DFT results

hexagonal K2Ga3Se4 [P-6m2]
functional: r2SCAN+rVV10
ΔE_f: -0.9 eV per atom

Pt2NiGe [I4/mcm]
functional: GGA-PBE
V/N: 14 A^3/atom